Simulation summary

Task: estimate the DFT-r2SCAN result for rhombohedral Tl₃SO₃F₃ in R3.
Answer: reciprocal of the direction-averaged inverse hole effective mass 2.134 m_e and median optical excitation energy 6.786 eV

Task: estimate the DFT (LDA) result for cubic Fe₄ReV in F-43m.
Answer: magnetization M 0.50 Bohr magnetons per atom